Simulation summary

Q: What does N12 give for tetragonal Cl3MnRb (#127) (parallel spin alignment)?
A: The total magnetic moment per atom is 1.00 μ_B/atom.

Q: What does r²SCAN give for Ni9AuBi2 (P4/mmm) (on the lattice of Ni9AuSn2)?
A: The total magnetic moment per atom is 0.12 μ_B/atom.

Q: What does SCAN+rVV10 give for tetragonal AlGeIr2Mn2Ti2 (#115)?
A: The total magnetic moment per atom is 0.11 μ_B/atom.

Q: What does PBEsol+SOC give for trigonal GdLi3Sb2 (#164)?
A: The total magnetic moment per atom is 1.15 μ_B/atom.

Q: What does rev-vdW-DF2 give for rhombohedral Mn2SSe2 (#166)?
A: The total magnetic moment per atom is 1.43 μ_B/atom.

Task: estimate the GGA-PBEsol result for HgMn6S7 (I-4m2).
Answer: total magnetic moment per atom 2.06 μ_B/atom

Task: estimate the HISS result for orthorhombic Ag6HfMg3Ti2 (#65) (ε_[100] = +1%, uniaxial).
Answer: total magnetic moment per atom 0.28 μ_B/atom

Q: What does GGA-PBEsol give for orthorhombic Co5Mn3 (#25)?
A: The total magnetic moment per atom is 0.22 μ_B/atom.

Q: What does r²SCAN give for tetragonal CrCu2NZn (#123) ((001) in-plane biaxial strain of -1.5%)?
A: The total magnetic moment per atom is 0.60 μ_B/atom.

Task: estimate the r²SCAN result for Co4NiPt3 (Cm) (on the lattice of Co4PdPt3).
Answer: total magnetic moment per atom 1.25 μ_B/atom

Q: What does PBEsol+SOC give for monoclinic Cu2Ni7 (#12)?
A: The total magnetic moment per atom is 0.39 μ_B/atom.

Q: What does PBEsol+U+SOC give for tetragonal Cu2Gd2S5 (#84)?
A: The total magnetic moment per atom is 1.54 μ_B/atom.

Q: What does r²SCAN+rVV10 give for monoclinic MoS8Ti2Zr (#10)?
A: The total magnetic moment per atom is 0.15 μ_B/atom.

Task: estimate the TASK result for tetragonal Np2Rh2Sn (#127) (under uniaxial strain of +3% in the [001] direction, other dimensions fixed).
Answer: total magnetic moment per atom 1.51 μ_B/atom

Q: What does rVV10 give for monoclinic ReS3Se3V2 (#8) (constrained to the Mo2ReS3Se3 lattice)?
A: The total magnetic moment per atom is 0.09 μ_B/atom.

Task: estimate the GGA-PBEsol result for orthorhombic CuO6V2 (#38).
Answer: total magnetic moment per atom 0.11 μ_B/atom